Formula; Space group; Method; Remark; Maximum zone-center phonon frequency (no LO-TO splitting) [cm-1]
monoclinic SnW2O8; P2/c; DFT-r2SCAN; without LO-TO splitting; 951